LDA run on ordered In0.5Ga0.25Al0.25Sb0.75As0.25 (No. 6) finished: mixing enthalpy with respect to R3m In2GaAlAs4 and R3m In2GaAlSb4 = 15.26 meV/atom
r2SCAN run on Ga3AlN4 (P3m1), As substituting for N (site 3 of 4), 1 in 16 (remark: doubtful: it includes the strain energy of another functional's geometry) finished: energy of substitution = 3.67 eV